formula  symmetry  case  method  remark  result
zinc selenide  -  zinc-site lanthanum, under the most favourable growth conditions for the dopant, Δμ_La = -3.31 eV and Δμ_Zn = -0.01 eV relative to the elemental phases  r²SCAN with HSE06 band edges  not converged with the cell's size; not checked against measurements  defect formation energy at the valence band maximum (q = +1) 0.48 eV; E_form (EF at midgap) 1.69 eV
rutile SnO2  P42/mnm  interstitial Mo, in the growth that favours it most, with chemical potentials relative to the elements of -0.73 eV for Mo  r²SCAN with HSE06 band edges  a lower state may be missing; an unsure finite-size correction; not checked against measurements  defect formation energy at the valence band maximum (q = +3) -3.38 eV; E_form (EF at midgap) 0.89 eV
zincblende GeSi  -  interstitial ruthenium atom, at the chemical-potential limit giving the lowest formation energy, Δμ(Ru) = -1.7 eV (elemental reference)  r²SCAN with HSE06 band edges  a lower state may be missing; the defect may not keep this charge in a larger cell; not checked against measurements  defect formation energy at the valence band maximum (q = +2) 3.74 eV
As2Se3  C2/m  O on Se's site, on the 4i site with 3 As neighbours at a mean 2.64 Å, in the growth that favours it most, with chemical potentials relative to the elements of -2.17 eV for O and -0.2 eV for Se  r²SCAN+rVV10 with HSE06 band edges  a lower state may be missing; not checked against measurements  defect formation energy at the valence band maximum (q = 0) 0.88 eV; defect formation energy at the valence band maximum (q = -2) 2.21 eV; E_form (EF at midgap) 0.88 eV
rutile titanium dioxide  No. 136  interstitial ruthenium atom, at the chemical-potential limit giving the lowest formation energy, Δμ(Ru) = 0 eV (elemental reference)  r²SCAN with HSE06 band edges  a lower state may be missing; an unsure finite-size correction; not checked against measurements  defect formation energy at the valence band maximum (q = +6) -8.27 eV; defect formation energy at the valence band maximum (q = +5) -7.71 eV
InAl7N8  Cm  Mo on In's site, an ordered alloy, with the pure elements as reservoirs  HSE06  a hybrid suits this metal reservoir poorly; not checked against measurements  defect formation energy at the valence band maximum (q = -1) 5.95 eV
cubic diamond (carbon)  -  yttrium at a substitutional site, under the most favourable growth conditions for the dopant, Δμ_Y = -1.45 eV and Δμ_C = 0.12 eV relative to the elemental phases  r²SCAN with HSE06 band edges  not converged with the cell's size; not checked against measurements  defect formation energy at the valence band maximum (q = +1) 16.95 eV; defect formation energy at the valence band maximum (q = 0) 18.12 eV; defect formation energy at the valence band maximum (q = -1) 20.60 eV; E_form (EF at midgap) 17.95 eV
2H-tungsten disulfide  -  tungsten-site carbon, under the most favourable growth conditions for the dopant, Δμ_C = 0 eV and Δμ_W = -2.74 eV relative to the elemental phases  r²SCAN+rVV10 with HSE06 band edges  the defect may not keep this charge in a larger cell; not checked against measurements  defect formation energy at the valence band maximum (q = +2) 6.11 eV